{"compound": "reaction Mo(C6H6)* → Mo(cyclo[CCHCHCHCHCH])* + H* on Mo(321)", "method": "RPBE//rev-vdW-DF2", "remark": "the barrier may be far too high, as the path may not begin at the reactant's lowest pose", "transition-state energy relative to the adsorbed reactant [eV]": 0.62}
{"compound": "one O2 molecule on free-standing pristine hexagonal bilayer SiO2", "system": "at the transition state for passing through", "method": "rev-vdW-DF2 on r2SCAN+rVV10 geometries", "total magnetization [μ_B]": 2}
{"compound": "Al_Ga+H near the a-SiO₂/a-InGaZnO₄ interface (model 2)", "system": "4.1 Å into the a-InGaZnO₄ from interface 1", "method": "r2SCAN meta-GGA", "remark": "one site in one model; this method missed its lab check", "length of the O-H bond, charge +1 [Å]": 0.983, "O-H stretch harmonic vibrational frequency in the +1 charge state [cm⁻¹]": 3455, "anharmonic ν(O-H), q = +1 [cm⁻¹]": 3233, "harmonic O–D stretching frequency, charge state +1 [cm⁻¹]": 2515, "ν_anh(O-D), charge +1 [cm⁻¹]": 2397}
{"compound": "neutral Cd atom interacting with a neutral Cs atom in vacuum", "system": "lowest electronic state found, classical scattering, repulsive part of the potential, vs. center-of-mass energy", "method": "scalar-relativistic PBE0", "remark": "not checked against measurements", "σm at 100 eV [Å²]": 5.71, "σm at 300 eV [Å²]": 3.65, "σm at 1000 eV [Å²]": 2.08, "σm at 3000 eV [Å²]": 1.12}